compound	symmetry	method	remark	energy of mixing from ScN and YN in the Fm-3m structure [meV/atom]
YScN2	P4/mmm	PET-OMAD-S (machine-learned potential)	doubtful: the cell and its end members may not have kept one structure	89.43